Calculated properties

Q: What does WC give for VNb2TaO8 in Pm (+6.75% shear strain between [010] and [100])?
A: The density of states within about 0.4 eV of the Fermi energy is 0.469 states/eV per atom, the spin polarisation near the Fermi level is 32.76 % and the maximum local spin moment is 1.766 Bohr magnetons.